Computed values

Compound & Space group & Case & Theory & Remark & Result \\
\hline
amorphous SiO2 with 4.1 OH per nm² & - & reaction [C6H4N3]* + Ru(tmm)(CO)3 → [C6H4N3]Ru(tmm)(CO)2* + CO (Ru(tmm)(CO)3 = tricarbonyl(trimethylenemethane)ruthenium) at a full inhibitor layer of benzotriazole (bound by benzotriazole + OH* → C6H4N3* + H2O; 2.1 per nm²), 1.45 nm² cell & optB88-vdW//r2SCAN+rVV10 & not checked against measurements; one patch of a glass that a learned potential made; the separated products may be too high; the slab has a lower form & overall energy change of reaction from isolated reactants to isolated products 0.18 eV \\
single C dopant replacing a host atom 3.1 Å under the W(100) surface & - & optimized geometry has C off its nominal site & RPBE on rescaled rev-vdW-DF2 geometries & the same calculation in rev-vdW-DF2 missed its lab check on pure metals & C-on-W formation energy E$_{form}$ (chemical potentials: gas-phase CH$_4$ − 2 H$_2$ for C, elemental solid for W) 4.40 eV; energy change on moving the impurity to this site from an equivalent site 4.6 Å below the surface 0.01 eV \\
O elimination from cyclo[C(CH$_2$CH$_3$)(O)CHCHCHCH]* to give (EtCp)* + O* on Co(0001) & - & - & rev-vdW-DF2 & - & d(C–O) at the transition state for the bond being cleaved 1.86 Å; ν$_{imag}$ of the transition state (magnitude, slab frozen) 370 cm⁻¹; q$_{Bader}$(ads) at the TS -1.10 e; zero-point energy correction to the forward activation energy -0.04 eV \\
zinc blende GaP & - & point defect $\mathrm{Al_{i}}$ & HSE06 & a lower state may be missing; the guest may have taken a host atom's site; a charge may not be stable; this method missed its lab check & charge-state transition level (-/+) referenced to the VBM 2.17 eV; charge-state transition level (-/+) under the CBM 0.09 eV \\
GaInO$_4$Zn & P2/m & point defect $\mathrm{Hg_{Ga}}$, cation-ordered structure, lowest-energy configuration for each charge state & r2SCAN & the supercell may bias an open shell's anisotropy; not checked against measurements & slope of the defect formation energy versus biaxial strain in the (001) plane (tensile positive) for charge state 0 -132 meV/%; slope of defect formation energy vs. axial tensile strain, uniaxial stress in the [100] direction, q = 0 -30 meV/% \\
ionizing collision of an electron with a free TaOI$_2$ molecule producing TaI$_2$ + O⁺ + 2e & - & - & r2SCAN-D4//ωB97X-D3(BJ) & not checked against measurements; a ground state's spin is unsure & reaction threshold energy from thermochemistry at 0 K 21.98 eV \\
NTi$_2$ & P4$_2$/mnm & platinum diffusion via vacancies, substitutional on the Ti site, paired with V_Ti & RPBE on r2SCAN geometries & not checked against measurements; activation energies built on it missed their lab check & E$_m$ in the (001) plane 2.06 eV; upper-bound activation energy for migration in three dimensions 2.09 eV; highest transition-state energy among the impurity hops, referenced to the ground-state impurity–vacancy complex 0.85 eV \\
fluorinated β-Ga$_2$O$_3$ (010) surface with an F coverage of 11.6 nm⁻² & - & top Ga atom (originally bonded to 3 F and 2 O) carrying 3 acac (the surface has 3 F fewer), surface unit cell of 1.37 nm² & r2SCAN+rVV10 & a state may be metastable; crowded by its periodic images; the surface is metastable, as it has a lower form & Bader charge of the Ga atom 2.11 e; combined Bader charge of the ligands -1.64 e; outward displacement of the Ga atom 0.17 Å; shortest Ga–surface bond length 1.85 Å; number of bonds anchoring the gallium atom to the surface that remain 3 \\
InF$_3$(01-12) & - & ligand transfer F* + SiCl4 → Cl* + SiFCl3, which hands Cl to a top In atom (originally bonded to 6 F), surface unit cell of 1.17 nm² & HSE06-D3(BJ)//r2SCAN+rVV10 & r2SCAN+rVV10 missed its lab check on barriers & E$_a$ from the adsorbed state 0.37 eV; energy of the transition state relative to the isolated reactants -0.10 eV; E$_a$,rev (from the adsorbed products) 0.99 eV; overall barrier including desorption (largest rise from any state to a later one) 0.37 eV \\
neutral complex [Hf(C$_5$H$_7$O$_2$)(OH)$_3$(H$_2$O)] in water & - & distorted octahedral, singlet, ligand bound by 2 carbonyl O; ligand, in any protonation state: acetylacetonate & ωB97M-V/SMD//B3LYP-D4 with no outer waters & - & Wiberg bond order from Hf to the ligand's carbonyl O 0.45; min. Hf–O(hydroxo) Wiberg bond order (WBO) 0.81; maximum Hf–OH Wiberg bond index 0.84; WBI(Hf–OH₂) 0.28 \\
a free-standing (111) film of 3 cation layers cut from polar orthorhombic (Pca21) Hf0.5Zr0.5O2 & - & polar axis c, Hf and Zr in alternate planes, with 1 × (F⁻ added on the positive face and O replaced by F on the negative face) per 45 Å² cell & r2SCAN+rVV10 & not checked against measurements & mean bond length of F bound to 1 cation (at the polarization's positive face) 1.96 Å; mean Bader charge of F bound to 1 cation (at the polarization's positive face) -0.74 e; average bond length of 2-fold coordinated O at the positive polar surface 2.00 Å; ⟨q$_{Bader}$⟩ of O_2c at the positive polar surface -1.24 e; average bond length of 3-fold coordinated O at the positive polar surface 2.17 Å; ⟨q$_{Bader}$⟩ of O_3c at the positive polar surface -1.33 e \\
reaction Mo(HN(CH3)2)(N(CH3)2)N* → Mo(N(CH3)2)N* + HN(CH3)2* on Mo/N-terminated β-Mo2N(001) & - & - & optB88-vdW//rev-vdW-DF2 & this method puts whole depositions too far uphill & reaction energy for separately adsorbed reactants and products -0.12 eV \\
reaction Zn(iPr-amd)(C2H5)* → Zn(C2H5)* + iPr-amd* on Cu(111) & - & iPr-amd: N,N'-diisopropylacetamidinate & harmonic transition-state theory on r2SCAN+rVV10//rev-vdW-DF2 & the same calculation in rev-vdW-DF2 missed its lab check on barriers & log10 k$_f$(200 °C) in s⁻¹ 12.1; log10 k$_f$(300 °C) in s⁻¹ 12.2; log10 k$_f$(400 °C) in s⁻¹ 12.2; base-10 logarithm of the per-site reverse rate constant in s⁻¹ at 300 °C and unit coverages 9.8; log10 of the reaction probability per incident gas molecule at 300 °C 0.0 \\
an isolated pair of neutral Fe atoms & - & lowest electronic state found, spin-unrestricted & scalar-relativistic r2SCAN & - & net number of unpaired electrons at 1.3 Å 2; net number of unpaired electrons at 1.4 Å 4; net number of unpaired electrons at 1.5 Å 4; net number of unpaired electrons at 1.6 Å 4; net number of unpaired electrons at 1.8 Å 6; net number of unpaired electrons at 2 Å 8 \\
thermal ALD of Mo3Si on Si-terminated Mo3Si(110) from Mo((CH3)3CN)2(N(CH3)2)2, then SiCl4, then H2 & - & doses: 10 Pa for 2 s then 100 Pa for 10 s then 100 Pa for 10 s, with 5 s purges & a mean-field microkinetic model on RPBE//rev-vdW-DF2 (worse than guessing on published processes) & this model missed its lab check; growth from the precursor alone may be false; the model has no sink for the precursor's carbon, so any that stays limits growth; saturation is unsure, as dense layers rebuild the surface; no growth of Mo3Si; that may be false, as this functional puts deposition too far uphill & net growth per cycle (GPC) of Mo at 100 °C 0.00 atoms/nm²; net growth per cycle (GPC) of Si at 100 °C 0.00 atoms/nm²; net growth per cycle (GPC) of Mo at 200 °C 0.00 atoms/nm²; net growth per cycle (GPC) of Si at 200 °C 0.00 atoms/nm²; net growth per cycle (GPC) of Mo at 300 °C 0.00 atoms/nm²; net growth per cycle (GPC) of Si at 300 °C 0.00 atoms/nm² \\
one cesium atom on an unsupported, defect-free monolayer of 1H-MoSe$_2$ & - & adsorbed state, relaxed & r2SCAN+rVV10 & the spin state depends on the k-mesh & μ_Cs (Hirshfeld) 0.00 μ_B; net spin moment 1 μ_B \\